First-principles data

With r2SCAN+rVV10, we obtain for silicon-doped tetragonal-phase Hf0.5Zr0.5O2 (P42/nmc), doping level 6.25% of cation sites (epitaxially strained to the (001) plane of the polar phase at -1% biaxial strain, in its own lowest-energy orientation, single Hf15Zr15Si2O64 SQS) (remark: the tetragonal cell is distorted, and is tetragonal only on average) an ECN(Si) of 4.0, a mean bond distance of Si to its bonded neighbours of 1.665 Å, an ECN(Hf) of 6.2, a mean bond distance of Hf to its bonded neighbours of 2.107 Å, an ECN(Zr) of 6.6 and a mean bond distance of Zr to its bonded neighbours of 2.139 Å.